Crystal & Case & Method & Remark & Interatomic distance from the attacked Nb center to the leaving-group O [angstrom] & Distance between the attacked Nb and the Cl of the molecule [angstrom] & Separation of the migrating hydrogen from the molecule-derived chlorine [angstrom] & r(leaving O···transferred H) [angstrom] \\
\hline
amorphous Nb2O5 & reaction Nb-O + HCl → Nb-Cl + H-O of one molecule with one Nb-O bond, at one 1.94 Å bond picked as typical, with the attacked Nb bonded to 7 O, and the leaving O to 2 Nb at an angle of 166° to the bond, in the product & r²SCAN+rVV10 & a learned potential made the glass; other bonds change too; the molecule falls apart with no barrier; the attacked bond doesn't fully break & 2.15 & 2.63 & 3.22 & 1.00 \\